Relaxed structures from a DFT study of a neutral Te atom on Si's site in clean Si(001)-2×1, with its top layer of Ge

They can include metastable forms and reference structures, such as a clean host or a free molecule. Learned potentials proposed many of the starting structures, and made any amorphous part.

A slab (Ge16H32Si207Te), relaxed in r2SCAN+rVV10 with the first 64 atoms held:
256
Lattice="15.3748 0 0 0 15.3748 0 0 0 32.5" pbc="T T F"
H 1.133 1.922 6
H 2.711 1.922 6
H 4.977 1.922 6
H 6.554 1.922 6
H 8.82 1.922 6
H 10.398 1.922 6
H 12.664 1.922 6
H 14.242 1.922 6
H 1.133 5.766 6
H 2.711 5.766 6
H 4.977 5.766 6
H 6.554 5.766 6
H 8.82 5.766 6
H 10.398 5.766 6
H 12.664 5.766 6
H 14.242 5.766 6
H 1.133 9.609 6
H 2.711 9.609 6
H 4.977 9.609 6
H 6.554 9.609 6
H 8.82 9.609 6
H 10.398 9.609 6
H 12.664 9.609 6
H 14.242 9.609 6
H 1.133 13.453 6
H 2.711 13.453 6
H 4.977 13.453 6
H 6.554 13.453 6
H 8.82 13.453 6
H 10.398 13.453 6
H 12.664 13.453 6
H 14.242 13.453 6
Si 0 1.922 6.968
Si 3.844 1.922 6.968
Si 7.687 1.922 6.968
Si 11.531 1.922 6.968
Si 0 5.766 6.968
Si 3.844 5.766 6.968
Si 7.687 5.766 6.968
Si 11.531 5.766 6.968
Si 0 9.609 6.968
Si 3.844 9.609 6.968
Si 7.687 9.609 6.968
Si 11.531 9.609 6.968
Si 0 13.453 6.968
Si 3.844 13.453 6.968
Si 7.687 13.453 6.968
Si 11.531 13.453 6.968
Si 0 0 8.327
Si 3.844 0 8.327
Si 7.687 0 8.327
Si 11.531 0 8.327
Si 0 3.844 8.327
Si 3.844 3.844 8.327
Si 7.687 3.844 8.327
Si 11.531 3.844 8.327
Si 0 7.687 8.327
Si 3.844 7.687 8.327
Si 7.687 7.687 8.327
Si 11.531 7.687 8.327
Si 0 11.531 8.327
Si 3.844 11.531 8.327
Si 7.687 11.531 8.327
Si 11.531 11.531 8.327
Si 1.922 0 9.682
Si 5.766 0 9.687
Si 9.609 0 9.681
Si 13.453 0 9.687
Si 1.922 3.844 9.682
Si 5.766 3.844 9.687
Si 9.609 3.844 9.682
Si 13.453 3.844 9.687
Si 1.922 7.688 9.682
Si 5.766 7.688 9.687
Si 9.609 7.688 9.682
Si 13.453 7.687 9.687
Si 1.922 11.531 9.682
Si 5.766 11.531 9.687
Si 9.609 11.531 9.681
Si 13.453 11.531 9.686
Si 1.922 1.922 11.038
Si 5.766 1.922 11.047
Si 9.61 1.922 11.037
Si 13.453 1.922 11.048
Si 1.922 5.766 11.038
Si 5.766 5.766 11.047
Si 9.61 5.766 11.038
Si 13.453 5.765 11.048
Si 1.922 9.61 11.039
Si 5.766 9.609 11.047
Si 9.61 9.61 11.038
Si 13.453 9.609 11.048
Si 1.921 13.453 11.038
Si 5.766 13.453 11.047
Si 9.609 13.453 11.037
Si 13.451 13.452 11.046
Si 0.006 1.921 12.401
Si 3.839 1.922 12.4
Si 7.694 1.921 12.401
Si 11.525 1.922 12.402
Si 0.005 5.765 12.402
Si 3.839 5.766 12.401
Si 7.694 5.765 12.402
Si 11.525 5.766 12.402
Si 0.005 9.609 12.402
Si 3.839 9.611 12.401
Si 7.694 9.61 12.402
Si 11.525 9.61 12.402
Si 0.003 13.453 12.4
Si 3.839 13.452 12.401
Si 7.694 13.452 12.401
Si 11.524 13.453 12.401
Si 0.006 -0.001 13.76
Si 3.836 0 13.758
Si 7.699 -0.001 13.76
Si 11.523 0 13.76
Si 0.006 3.843 13.76
Si 3.833 3.844 13.76
Si 7.695 3.843 13.76
Si 11.519 3.844 13.761
Si 0.01 7.687 13.761
Si 3.838 7.689 13.759
Si 7.701 7.688 13.76
Si 11.525 7.689 13.761
Si 0.006 11.532 13.76
Si 3.836 11.532 13.762
Si 7.696 11.531 13.761
Si 11.519 11.532 13.761
Si 13.451 0.001 15.104
Si 1.919 3.842 15.136
Si 5.764 3.841 15.1
Si 9.606 3.842 15.14
Si 13.45 3.843 15.1
Si 1.925 7.689 15.136
Si 5.77 7.69 15.099
Si 9.614 7.69 15.14
Si 13.455 7.689 15.104
Si 1.92 11.534 15.135
Si 5.767 11.532 15.105
Si 9.607 11.532 15.141
Si 13.45 11.534 15.1
Si 1.922 15.37 15.132
Si 5.768 15.372 15.098
Si 9.612 15.372 15.14
Si 5.763 1.917 16.448
Si 5.766 5.767 16.447
Si 1.911 1.916 16.497
Si 9.607 1.92 16.506
Si 13.444 1.924 16.456
Si 1.921 5.766 16.501
Si 9.613 5.766 16.504
Si 13.453 5.763 16.452
Si 1.923 9.612 16.501
Si 5.773 9.609 16.455
Si 9.615 9.611 16.509
Si 13.456 9.613 16.452
Si 1.927 13.453 16.505
Si 5.77 13.456 16.456
Si 9.611 13.453 16.51
Si 13.452 13.454 16.455
Si 3.861 1.903 17.822
Si 7.656 1.91 17.836
Si 11.55 1.925 17.847
Si 15.34 1.92 17.836
Si 3.873 5.765 17.831
Si 7.66 5.77 17.832
Si 11.559 5.763 17.84
Si 15.348 5.769 17.835
Si 3.874 9.62 17.831
Si 7.667 9.612 17.846
Si 11.565 9.622 17.841
Si 15.352 9.615 17.836
Si 3.876 13.449 17.841
Si 7.662 13.454 17.844
Si 11.559 13.452 17.843
Si 15.352 13.456 17.833
Si 7.633 -0.001 19.214
Si 11.558 0.001 19.201
Si 15.316 0 19.197
Si 3.869 3.827 19.168
Si 7.649 3.842 19.177
Si 11.572 3.848 19.215
Si 15.33 3.845 19.189
Si 3.866 7.695 19.18
Si 7.648 7.683 19.204
Si 11.582 7.692 19.185
Si 15.323 7.692 19.193
Si 3.916 11.529 19.207
Si 7.671 11.534 19.205
Si 11.593 11.537 19.213
Si 15.359 11.538 19.192
Si 3.869 15.37 19.199
Si 1.92 3.839 20.459
Si 9.59 3.827 20.487
Si 1.911 7.697 20.466
Si 9.623 7.72 20.468
Si 1.95 11.534 20.469
Si 9.63 11.536 20.49
Si 1.902 15.373 20.47
Si 9.598 15.359 20.487
Si 5.761 3.79 20.591
Si 13.465 3.854 20.65
Si 5.744 7.726 20.623
Si 13.446 7.7 20.64
Si 13.492 11.542 20.641
Si 13.433 15.373 20.642
Si 5.804 11.521 20.655
Si 5.741 15.357 20.65
Si 9.774 5.785 21.747
Si 1.909 1.924 21.803
Si 9.608 1.913 21.823
Si 1.902 5.766 21.783
Si 1.947 9.614 21.811
Si 9.662 9.616 21.825
Si 1.929 13.453 21.81
Si 9.618 13.45 21.834
Si 5.54 5.738 21.878
Si 5.73 1.912 22.036
Si 13.462 1.923 22.024
Si 13.463 5.783 22.032
Si 13.486 9.623 22.024
Si 13.467 13.459 22.038
Si 5.795 9.611 22.071
Si 5.772 13.439 22.052
Si 7.732 1.672 23.273
Si 0.072 1.789 23.308
Si 11.466 2.018 23.295
Si 3.74 2.05 23.308
Si 3.7 5.629 23.32
Si 11.486 5.711 23.337
Si 0.082 5.904 23.298
Si 0.1 9.482 23.298
Si 7.828 9.516 23.301
Si 3.783 9.743 23.313
Si 11.5 9.743 23.276
Si 3.771 13.319 23.311
Si 11.476 13.322 23.31
Si 0.087 13.58 23.307
Si 7.772 13.563 23.318
Te 7.73 5.825 23.371
Ge 0.919 3.843 24.115
Ge 2.906 7.706 24.132
Ge 0.946 11.531 24.12
Ge 8.686 11.548 24.111
Ge 2.904 15.366 24.118
Ge 10.602 15.352 24.114
Ge 8.843 3.524 24.193
Ge 10.755 7.751 24.275
Ge 3.294 3.833 24.933
Ge 11.168 3.848 24.929
Ge 0.529 7.689 24.917
Ge 3.321 11.532 24.924
Ge 11.045 11.523 24.898
Ge 8.231 15.332 24.934
Ge 0.53 15.371 24.917
Ge 8.405 7.911 25.099

A slab (Ge16H32Si207Te), relaxed in r2SCAN+rVV10 with the first 64 atoms held:
256
Lattice="15.3748 0 0 0 15.3748 0 0 0 32.5" pbc="T T F"
H 1.133 1.922 6
H 2.711 1.922 6
H 4.977 1.922 6
H 6.554 1.922 6
H 8.82 1.922 6
H 10.398 1.922 6
H 12.664 1.922 6
H 14.242 1.922 6
H 1.133 5.766 6
H 2.711 5.766 6
H 4.977 5.766 6
H 6.554 5.766 6
H 8.82 5.766 6
H 10.398 5.766 6
H 12.664 5.766 6
H 14.242 5.766 6
H 1.133 9.609 6
H 2.711 9.609 6
H 4.977 9.609 6
H 6.554 9.609 6
H 8.82 9.609 6
H 10.398 9.609 6
H 12.664 9.609 6
H 14.242 9.609 6
H 1.133 13.453 6
H 2.711 13.453 6
H 4.977 13.453 6
H 6.554 13.453 6
H 8.82 13.453 6
H 10.398 13.453 6
H 12.664 13.453 6
H 14.242 13.453 6
Si 0 1.922 6.968
Si 3.844 1.922 6.968
Si 7.687 1.922 6.968
Si 11.531 1.922 6.968
Si 0 5.766 6.968
Si 3.844 5.766 6.968
Si 7.687 5.766 6.968
Si 11.531 5.766 6.968
Si 0 9.609 6.968
Si 3.844 9.609 6.968
Si 7.687 9.609 6.968
Si 11.531 9.609 6.968
Si 0 13.453 6.968
Si 3.844 13.453 6.968
Si 7.687 13.453 6.968
Si 11.531 13.453 6.968
Si 0 0 8.327
Si 3.844 0 8.327
Si 7.687 0 8.327
Si 11.531 0 8.327
Si 0 3.844 8.327
Si 3.844 3.844 8.327
Si 7.687 3.844 8.327
Si 11.531 3.844 8.327
Si 0 7.687 8.327
Si 3.844 7.687 8.327
Si 7.687 7.687 8.327
Si 11.531 7.687 8.327
Si 0 11.531 8.327
Si 3.844 11.531 8.327
Si 7.687 11.531 8.327
Si 11.531 11.531 8.327
Si 1.922 0 9.681
Si 5.765 0 9.687
Si 9.609 0 9.682
Si 13.453 0 9.687
Si 1.922 3.844 9.681
Si 5.766 3.844 9.687
Si 9.61 3.844 9.682
Si 13.453 3.844 9.687
Si 1.922 7.688 9.681
Si 5.766 7.688 9.687
Si 9.609 7.688 9.682
Si 13.453 7.688 9.687
Si 1.922 11.531 9.681
Si 5.766 11.531 9.687
Si 9.609 11.531 9.681
Si 13.453 11.531 9.687
Si 1.922 1.922 11.037
Si 5.766 1.922 11.048
Si 9.609 1.922 11.038
Si 13.453 1.922 11.048
Si 1.922 5.766 11.037
Si 5.766 5.766 11.047
Si 9.61 5.766 11.037
Si 13.453 5.766 11.048
Si 1.922 9.61 11.038
Si 5.766 9.609 11.048
Si 9.61 9.61 11.038
Si 13.453 9.61 11.048
Si 1.921 13.453 11.037
Si 5.766 13.453 11.048
Si 9.609 13.453 11.037
Si 13.452 13.453 11.047
Si 0.006 1.921 12.402
Si 3.838 1.922 12.401
Si 7.694 1.921 12.402
Si 11.525 1.922 12.402
Si 0.006 5.765 12.401
Si 3.838 5.766 12.401
Si 7.694 5.765 12.401
Si 11.525 5.766 12.402
Si 0.006 9.609 12.402
Si 3.838 9.611 12.401
Si 7.694 9.61 12.402
Si 11.525 9.61 12.402
Si 0.004 13.453 12.4
Si 3.838 13.452 12.401
Si 7.693 13.452 12.401
Si 11.525 13.453 12.401
Si 3.835 0 13.759
Si 7.7 -0.001 13.76
Si 11.524 -0.001 13.761
Si 0.006 3.843 13.76
Si 3.831 3.844 13.759
Si 7.694 3.843 13.76
Si 11.519 3.844 13.76
Si 0.012 7.687 13.761
Si 3.836 7.689 13.759
Si 7.701 7.687 13.76
Si 11.526 7.688 13.761
Si 0.007 11.532 13.76
Si 3.834 11.531 13.762
Si 7.695 11.531 13.762
Si 11.519 11.532 13.762
Si 0.009 15.373 13.76
Si 13.454 -0.001 15.102
Si 1.918 3.843 15.139
Si 5.761 3.843 15.099
Si 9.605 3.843 15.139
Si 13.449 3.843 15.099
Si 1.925 7.688 15.139
Si 5.769 7.69 15.096
Si 9.614 7.689 15.14
Si 13.457 7.687 15.102
Si 1.92 11.534 15.138
Si 5.765 11.533 15.104
Si 9.606 11.533 15.141
Si 13.451 11.532 15.1
Si 1.923 15.371 15.136
Si 5.768 15.372 15.096
Si 9.612 15.373 15.14
Si 5.762 1.918 16.446
Si 5.764 5.769 16.446
Si 1.913 1.918 16.501
Si 9.607 1.921 16.506
Si 13.447 1.923 16.451
Si 1.919 5.766 16.506
Si 9.612 5.766 16.505
Si 13.452 5.764 16.452
Si 1.92 9.612 16.503
Si 5.772 9.608 16.452
Si 9.614 9.61 16.508
Si 13.456 9.611 16.45
Si 1.927 13.453 16.509
Si 5.769 13.456 16.456
Si 9.611 13.453 16.511
Si 13.455 13.451 16.454
Si 3.864 1.907 17.826
Si 7.653 1.913 17.833
Si 11.555 1.921 17.841
Si 15.339 1.92 17.837
Si 3.873 5.765 17.834
Si 7.657 5.77 17.831
Si 11.56 5.762 17.841
Si 15.344 5.767 17.84
Si 3.873 9.62 17.829
Si 7.665 9.612 17.842
Si 11.566 9.615 17.838
Si 15.348 9.611 17.84
Si 11.562 13.449 17.841
Si 3.878 13.454 17.846
Si 7.661 13.459 17.844
Si 15.352 13.452 17.837
Si 3.878 0.001 19.209
Si 7.633 0.004 19.211
Si 15.313 -0.001 19.195
Si 3.881 3.83 19.175
Si 7.65 3.843 19.176
Si 11.585 3.842 19.207
Si 15.328 3.843 19.195
Si 3.862 7.697 19.183
Si 7.642 7.684 19.201
Si 11.573 7.69 19.19
Si 15.308 7.689 19.2
Si 3.918 11.531 19.204
Si 7.67 11.535 19.2
Si 11.597 11.531 19.206
Si 15.353 11.533 19.199
Si 11.56 15.372 19.196
Si 1.9 0.001 20.466
Si 9.599 0.01 20.476
Si 1.926 3.836 20.454
Si 9.602 3.819 20.462
Si 1.9 7.694 20.462
Si 9.609 7.712 20.47
Si 1.953 11.531 20.464
Si 9.633 11.527 20.473
Si 5.769 3.789 20.606
Si 5.742 7.735 20.623
Si 13.485 11.532 20.649
Si 13.433 15.372 20.639
Si 5.752 0.002 20.662
Si 13.465 3.846 20.658
Si 13.431 7.691 20.654
Si 5.803 11.53 20.652
Si 9.776 5.762 21.738
Si 1.915 1.924 21.808
Si 9.598 1.924 21.828
Si 1.895 5.762 21.783
Si 1.935 9.611 21.812
Si 9.661 9.617 21.826
Si 1.929 13.453 21.806
Si 9.621 13.456 21.804
Si 5.57 5.752 21.889
Si 13.441 1.913 22.032
Si 13.455 9.616 22.043
Si 13.456 13.456 22.036
Si 5.775 1.918 22.074
Si 13.425 5.771 22.051
Si 5.798 9.621 22.07
Si 5.782 13.449 22.05
Si 0.064 1.785 23.303
Si 7.792 1.787 23.318
Si 3.758 2.058 23.309
Si 11.451 2.066 23.307
Si 3.705 5.634 23.316
Si 0.064 5.892 23.297
Si 0.082 9.478 23.303
Si 7.82 9.499 23.318
Si 11.469 9.71 23.315
Si 3.784 9.752 23.314
Si 3.775 13.33 23.307
Si 11.462 13.338 23.309
Si 0.081 13.576 23.301
Si 7.787 13.568 23.313
Si 11.445 5.679 23.368
Te 7.752 5.78 23.357
Ge 2.904 0.002 24.116
Ge 10.586 0.008 24.107
Ge 0.917 3.837 24.115
Ge 2.896 7.714 24.119
Ge 0.941 11.527 24.118
Ge 8.698 11.542 24.117
Ge 10.812 7.721 24.446
Ge 8.604 3.591 24.709
Ge 3.299 3.838 24.934
Ge 0.519 7.682 24.915
Ge 3.321 11.542 24.922
Ge 11.063 11.531 24.903
Ge 0.526 15.369 24.913
Ge 8.215 15.355 24.912
Ge 11.154 3.842 24.967
Ge 8.34 7.849 25.085

A slab (Ge16H32Si207Te), relaxed in r2SCAN+rVV10 with the first 64 atoms held:
256
Lattice="15.3748 0 0 0 15.3748 0 0 0 32.5" pbc="T T F"
H 1.133 1.922 6
H 2.711 1.922 6
H 4.977 1.922 6
H 6.554 1.922 6
H 8.82 1.922 6
H 10.398 1.922 6
H 12.664 1.922 6
H 14.242 1.922 6
H 1.133 5.766 6
H 2.711 5.766 6
H 4.977 5.766 6
H 6.554 5.766 6
H 8.82 5.766 6
H 10.398 5.766 6
H 12.664 5.766 6
H 14.242 5.766 6
H 1.133 9.609 6
H 2.711 9.609 6
H 4.977 9.609 6
H 6.554 9.609 6
H 8.82 9.609 6
H 10.398 9.609 6
H 12.664 9.609 6
H 14.242 9.609 6
H 1.133 13.453 6
H 2.711 13.453 6
H 4.977 13.453 6
H 6.554 13.453 6
H 8.82 13.453 6
H 10.398 13.453 6
H 12.664 13.453 6
H 14.242 13.453 6
Si 0 1.922 6.968
Si 3.844 1.922 6.968
Si 7.687 1.922 6.968
Si 11.531 1.922 6.968
Si 0 5.766 6.968
Si 3.844 5.766 6.968
Si 7.687 5.766 6.968
Si 11.531 5.766 6.968
Si 0 9.609 6.968
Si 3.844 9.609 6.968
Si 7.687 9.609 6.968
Si 11.531 9.609 6.968
Si 0 13.453 6.968
Si 3.844 13.453 6.968
Si 7.687 13.453 6.968
Si 11.531 13.453 6.968
Si 0 0 8.327
Si 3.844 0 8.327
Si 7.687 0 8.327
Si 11.531 0 8.327
Si 0 3.844 8.327
Si 3.844 3.844 8.327
Si 7.687 3.844 8.327
Si 11.531 3.844 8.327
Si 0 7.687 8.327
Si 3.844 7.687 8.327
Si 7.687 7.687 8.327
Si 11.531 7.687 8.327
Si 0 11.531 8.327
Si 3.844 11.531 8.327
Si 7.687 11.531 8.327
Si 11.531 11.531 8.327
Si 1.922 0 9.682
Si 5.766 0 9.687
Si 9.609 0 9.681
Si 13.453 0 9.686
Si 1.922 3.843 9.682
Si 5.766 3.844 9.687
Si 9.609 3.844 9.682
Si 13.453 3.844 9.687
Si 1.922 7.687 9.682
Si 5.766 7.687 9.687
Si 9.609 7.687 9.681
Si 13.453 7.687 9.687
Si 1.922 11.531 9.682
Si 5.766 11.531 9.687
Si 9.609 11.531 9.681
Si 13.453 11.531 9.687
Si 1.922 1.922 11.039
Si 5.766 1.922 11.047
Si 9.61 1.922 11.038
Si 13.453 1.922 11.048
Si 1.922 5.766 11.038
Si 5.766 5.765 11.047
Si 9.609 5.765 11.038
Si 13.453 5.766 11.048
Si 1.922 9.609 11.038
Si 5.766 9.609 11.047
Si 9.609 9.609 11.037
Si 13.453 9.609 11.048
Si 1.921 13.453 11.039
Si 5.766 13.453 11.047
Si 9.609 13.453 11.037
Si 13.451 13.454 11.046
Si 0.005 1.921 12.402
Si 3.839 1.921 12.401
Si 7.694 1.921 12.402
Si 11.525 1.921 12.402
Si 0.005 5.765 12.402
Si 3.839 5.766 12.401
Si 7.694 5.765 12.401
Si 11.525 5.765 12.402
Si 0.006 9.61 12.401
Si 3.839 9.61 12.4
Si 7.694 9.61 12.401
Si 11.525 9.61 12.402
Si 0.003 13.453 12.4
Si 3.839 13.454 12.401
Si 7.694 13.453 12.401
Si 11.524 13.453 12.401
Si 3.836 0 13.762
Si 7.696 -0.001 13.761
Si 11.52 0 13.762
Si 0.01 3.843 13.761
Si 3.838 3.843 13.759
Si 7.701 3.843 13.76
Si 11.525 3.843 13.761
Si 0.006 7.688 13.76
Si 3.833 7.688 13.76
Si 7.694 7.688 13.76
Si 11.519 7.688 13.761
Si 0.006 11.532 13.76
Si 3.837 11.531 13.758
Si 7.699 11.531 13.76
Si 11.523 11.532 13.76
Si 0.007 15.373 13.76
Si 5.767 -0.001 15.105
Si 9.606 -0.001 15.141
Si 1.925 3.842 15.136
Si 5.77 3.841 15.099
Si 9.614 3.841 15.139
Si 13.454 3.842 15.104
Si 1.919 7.689 15.136
Si 5.764 7.69 15.101
Si 9.605 7.689 15.139
Si 13.449 7.688 15.101
Si 1.922 11.536 15.132
Si 5.768 11.534 15.098
Si 9.612 11.533 15.14
Si 13.451 11.53 15.104
Si 1.921 15.372 15.135
Si 13.451 15.372 15.101
Si 5.767 5.764 16.447
Si 5.763 9.614 16.45
Si 1.923 1.918 16.5
Si 5.773 1.923 16.456
Si 9.614 1.921 16.509
Si 13.456 1.918 16.453
Si 1.921 5.765 16.501
Si 9.613 5.765 16.504
Si 13.452 5.768 16.452
Si 1.911 9.615 16.496
Si 9.607 9.611 16.506
Si 13.444 9.607 16.456
Si 1.928 13.453 16.505
Si 5.77 13.45 16.456
Si 9.61 13.452 16.51
Si 13.453 13.452 16.454
Si 3.873 1.912 17.831
Si 7.667 1.919 17.846
Si 11.564 1.91 17.841
Si 15.352 1.916 17.835
Si 3.873 5.766 17.831
Si 7.661 5.761 17.833
Si 11.559 5.768 17.84
Si 15.348 5.762 17.835
Si 3.861 9.629 17.821
Si 7.657 9.621 17.837
Si 11.549 9.606 17.848
Si 15.34 9.611 17.836
Si 15.352 13.449 17.833
Si 3.877 13.458 17.842
Si 7.662 13.451 17.844
Si 11.559 13.454 17.842
Si 3.917 0.002 19.208
Si 3.866 3.837 19.181
Si 7.648 3.848 19.205
Si 11.58 3.84 19.185
Si 15.323 3.839 19.191
Si 3.87 7.704 19.168
Si 7.651 7.688 19.178
Si 11.572 7.683 19.216
Si 15.331 7.686 19.189
Si 3.869 11.537 19.2
Si 7.634 11.533 19.215
Si 11.558 11.531 19.201
Si 15.316 11.53 19.197
Si 7.67 15.371 19.204
Si 11.592 15.368 19.212
Si 15.359 15.367 19.191
Si 1.91 3.834 20.465
Si 9.623 3.814 20.47
Si 1.921 7.691 20.459
Si 9.591 7.705 20.49
Si 1.902 11.532 20.471
Si 9.599 11.548 20.488
Si 1.95 15.37 20.469
Si 9.63 15.369 20.488
Si 5.744 3.804 20.623
Si 13.446 3.831 20.638
Si 5.762 7.739 20.591
Si 13.465 7.678 20.649
Si 13.434 11.532 20.641
Si 13.492 15.362 20.638
Si 5.804 0.009 20.656
Si 5.742 11.548 20.651
Si 1.945 1.916 21.806
Si 9.662 1.914 21.821
Si 9.771 5.747 21.752
Si 1.9 5.764 21.785
Si 1.914 9.606 21.802
Si 9.611 9.621 21.823
Si 1.929 13.452 21.813
Si 9.619 13.457 21.836
Si 5.541 5.792 21.878
Si 13.486 1.907 22.02
Si 13.464 5.749 22.03
Si 5.733 9.618 22.035
Si 13.463 9.608 22.025
Si 13.467 13.446 22.037
Si 5.796 1.92 22.073
Si 5.772 13.465 22.052
Si 3.782 1.791 23.31
Si 11.502 1.783 23.273
Si 0.099 2.044 23.294
Si 7.831 2.008 23.303
Si 0.079 5.624 23.299
Si 11.488 5.826 23.337
Si 3.701 5.906 23.321
Si 3.744 9.485 23.306
Si 11.467 9.517 23.296
Si 0.074 9.736 23.308
Si 7.735 9.854 23.273
Si 0.086 13.32 23.307
Si 7.772 13.337 23.319
Si 3.771 13.59 23.311
Si 11.478 13.585 23.309
Te 7.73 5.696 23.377
Ge 2.903 3.829 24.126
Ge 0.923 7.682 24.113
Ge 2.907 11.544 24.12
Ge 10.605 11.558 24.116
Ge 0.943 15.369 24.118
Ge 8.691 15.35 24.109
Ge 8.838 7.999 24.197
Ge 10.754 3.781 24.257
Ge 3.316 0.003 24.922
Ge 11.048 0.009 24.901
Ge 0.527 3.834 24.914
Ge 3.298 7.703 24.932
Ge 11.163 7.688 24.927
Ge 0.533 11.528 24.917
Ge 8.234 11.569 24.934
Ge 8.415 3.608 25.103
